DFT results

crystal & space group & theory & remark & E$_{form}$ [eV/atom] \\
\hline
MgLaGa$_{2}$ & No. 123 & SCAN & - & -0.44 \\
Mo3S3Se2Te & Cm & DFT (LDA) & - & -0.85 \\
TlInBr$_{2}$Cl & No. 1 & PET-OMAD-S (machine-learned potential) & - & -0.92 \\
LuAuO$_{2}$ & No. 194 & DFT-HSE06 & - & -2.30 \\
V$_{4}$GaSiN$_{2}$ & No. 187 & DFT-r2SCAN & - & -0.85 \\
BaCaF2Br2 & P4mm & PET-MAD-S 1.6 (machine-learned potential) & - & -3.40 \\
BaCa$_{2}$C$_{3}$N$_{6}$ & No. 12 & WC & doubtful: it includes the strain energy of another functional's geometry & -1.03 \\
Fe$_{2}$Ni$_{2}$Tl & No. 166 & DFT-HSE06 & - & 0.11 \\
TaTi3C2N2 & I4/mmm & r2SCAN+D3(BJ) & - & -1.48 \\
GaAl4N5 & R3m & DFT-PBEsol & - & -1.27 \\
ScNiCuZn & No. 216 & PET-OMat-S (machine-learned potential) & - & -0.32 \\
IrNiCuAl$_{3}$ & No. 99 & DFT-HSE06 & - & -0.71 \\
Ba2Cd2Au4ZnCu & C222 & OFR2 & doubtful: it includes the strain energy of another functional's geometry & -0.44 \\
Pb2Sn2HgTe5 & Cm & BEEF-vdW & - & -0.28 \\
ScIn2N3 & P-3m1 & SOGGA & - & -0.59 \\
TiTaRe$_{2}$ & No. 47 & SevenNet-l3i5 (machine-learned potential) & - & -0.24 \\